gaseous Y(SH)⁻, doublet, anion of: (sulfanyl)yttrium
functional: ωB97X-D3(BJ)
Y-S distance: 2.586 Å

gaseous Y(SH)2, name: bis(sulfanyl)yttrium
functional: ωB97X-D3(BJ)
Y-S distance (center to ligand): 2.515 Å
S-Y-S angle: 128 degrees